bare (100) face of Si with tilted dimers in p(2×2) periodicity, one impact of a neutral 25 eV Ar atom, incident at 55° from the normal, on a line that passes 0.80 Å from Si at the top and 1.31 Å from Si 1.4 Å below the top, slab at 0 K | r²SCAN+rVV10 on r²SCAN geometries (remark: not checked against measurements; not converged with the k-mesh; one trajectory, not a mean) | net impact-induced energy change after slab relaxation, counting departed species at rest and taking the unimpacted slab plus free projectile as zero: 3.21 eV
elementary step (CH3)2NNH2* → CH3N(CH2)NH2* + H* on the Ru(0001) surface precovered by 3.1 Me-amd nm⁻², 1.59 nm² cell, Me-amd: N,N'-dimethylacetamidinate | harmonic transition-state theory on r²SCAN+rVV10//rev-vdW-DF2 (remark: the same calculation in rev-vdW-DF2 missed its lab check on clean surfaces' barriers; any barrier to entering the layer is left out; may be too fast, as any rise to the separated fragments isn't counted) | log10 of the reactive sticking coefficient at 300 °C, neglecting site blocking by the layer: -3.8
Al2O3, recoiling Al atom, corundum structure, bonded to 6 O, 190-atom cell at 0 K, kicked about 3° off [000-1], 61° from pointing at a bonded neighbour, on a line that passes 0.2 Å from the Al atom 3.8 Å ahead, one trajectory after a recoil of 15.7 eV | r²SCAN molecular dynamics (remark: an atom ends near the limit at which its site counts as vacant) | number of Al lattice sites left unoccupied: 0.00 | number of O lattice sites left unoccupied: 0.00
niobium disilicide (P6_222), Fe substitutional on Nb (Fe_Nb) | PBEsol on r²SCAN geometries (remark: not checked against measurements) | defect formation energy of dissolved Fe, chemical potentials fixed by bulk Fe and bulk Nb: 1.78 eV
Si–Si oxidation reaction between the ClO⁻ anion and the SiH2(OH)–SiH3 molecular cluster model of silicon in water, 3 extra explicit waters, c(etchant) = 1 mol/L, oxidation in one step | ωB97M-V/C-PCM//B3LYP-D4 (remark: this method missed its lab check) | G_rel of the reactant complex (RC) at 25 °C, with the infinitely separated reactants set to zero: 18.2 kJ mol⁻¹ | Gibbs energy of the transition state relative to the separated reactants (2 Si-O bonds form, Si-Si breaks and O-Cl breaks, 25 °C): 35.4 kJ/mol | ΔG of the product complex vs. separated reactants (25 °C): -506.5 kJ mol⁻¹
hydroxylated m-HfO2(-111) (2.3 terminal OH and 2.3 μ-OH per nm²), band of the bend of OH bonded to two Hf (the highest in wavenumber of 6 such; one mode per cell) at the reacting site after the step O-H* + TaCl5 → O-TaCl4* + HCl, cell area 1.3 nm² | PBEsol (remark: not checked against measurements; the product may have lower forms) | infrared intensity I_⊥ (per cell, field perpendicular to the surface plane): 0.5 km/mol
zinc-blende gallium phosphide, Hf substitutional on Ga (Hf_Ga), charge -1, spin 1, about C3v symmetry, nucleus: Hf with 4 P at 2.48 to 2.49 Å, part of the defect and with the most spin | HSE06 | ∫(ρ↑ − ρ↓) dV over the atom's Voronoi cell: 0.940 electrons | site-projected net spin of s character (PAW sphere): 0.005 electrons | p-projected spin magnetization within the atom's PAW sphere: 0.004 electrons | atomic d spin population ρ_d (PAW sphere): 0.659 electrons
surface reaction BI(ads) → B(ads) + I(ads) on Mo(111) | harmonic transition-state theory on optB88-vdW//rev-vdW-DF2 (remark: the same calculation in rev-vdW-DF2 missed its lab check on barriers; no saddle, as the path falls straight to the products; a reactant or product has no intact minimum) | 300 °C reverse rate constant per site at unit coverages, log10(k/s⁻¹): -35.5
SiO2 (amorphous, surface OH: 4.1 nm⁻²), band of the symmetric C-H stretch of CH2 bonded to C and N (2 modes per cell) at the reacting site before the step O-H* + (O)2Hf(NEtMe)2* → (O)3Hf(NEtMe)* + HNEtMe (earlier: Hf(NEtMe)4 binds at O-H and loses NEtMe as HNEtMe, then the grafted group loses NEtMe as HNEtMe to another O-H), cell area 1.5 nm² | rev-vdW-DF2 (remark: not checked against measurements; one small patch, and a learned potential made the glass) | infrared intensity I_⊥ (per cell, field perpendicular to the surface plane): 53 km/mol
the reaction CHCH(CH)O* → CHCHO* + CH* on Ir(100) | optB88-vdW//rev-vdW-DF2 (remark: the same calculation in rev-vdW-DF2 missed its lab check) | intrinsic activation energy of the surface step, from the adsorbed reactant: 0.53 eV
hafnium interstitial in amorphous Si3N4, E_F = (E_VBM + E_CBM)/2 | PBEsol on r²SCAN geometries (remark: not checked against measurements; a learned potential made the glass; no lower charge was tried; the guest binds to a flaw of the glass in some cells; this method may prefer other sites) | minimum-energy charge state q: 0.00 e
Al/Ru-terminated RuAl(110) with one Al atom 2.1 Å below the surface replaced by In | rev-vdW-DF2 (remark: this method missed its lab check on pure metals) | substitution energy of In for Al (In referenced to gas-phase InH3 minus 3/2 H2, Al to solid Al): -0.07 eV | segregation energy E_seg with respect to the same type of site at a depth of 4.2 Å (negative if this site is favoured): -0.02 eV
β-Si3N4(0001) with NH2 at 6.0 × 10¹⁴ cm⁻² and NH at 6.0 × 10¹⁴ cm⁻², reaction N-TaCl4* + N2H4 → N-TaCl3(NHNH2)* + HCl (co-reactant's ligand exchange; following N-H* + TaCl5 → N-TaCl4* + HCl; the grafted Ta is bonded to one N of the surface; one surface proton has also moved), 1.50 nm² supercell | r²SCAN+rVV10 (remark: this method missed its lab check on barriers; a higher saddle may lie on the way; other bonds change too) | barrier height ΔE‡ referenced to the adsorbed reactant state: 1.21 eV | ΔE_TS (vs. separated reactants): 0.19 eV | activation energy of the back reaction from an intermediate: 0.41 eV
Ga7AlAs8 (F-43m), vanadium (V, which isn't a vacancy) on Al's site, an ordered alloy | r²SCAN | Bader charge of the V atom in charge state 0: 1.23 e | Bader charge of the V atom in charge state -1: 1.12 e
CoH(PF3)4* on Co/Si-terminated CoSi(100) precovered with 20.5 Co*/nm², surface cell area 1.56 nm² | r²SCAN+rVV10//rev-vdW-DF2 (remark: the same calculation in rev-vdW-DF2 missed its lab check on clean surfaces; the energy of spin polarization is rev-vdW-DF2's; it may split as it lands; the slab's lower magnetic state isn't used) | adsorption energy E_ads (negative = bound): -1.32 eV
Pd(111) (clean surface), surface Pd atom (bonded to 9 Pd, and to C and Mo of the adsorbate; level with the adsorbate-free surface's top heavy atom; one of 2 alike) beside reacted Mo(CO)6 (split into C5MoO5 (on Pd) and CO (on Pd)), surface coverage 0.95 nm⁻² | r²SCAN on r²SCAN+rVV10 geometries (remark: other products may be lower) | Bader effective charge of palladium in the ground state: -0.04 e | Bader charge on Pd in the core-hole state, including the charge of the hole: 0.14 e | spread of the Pd 3d5/2 initial-state shifts across like atoms (highest minus lowest): 0.07 eV